Be₂Zr (space group P6/mmm, #191) | r²SCAN | volume per atom: 13.7 Å^3/atom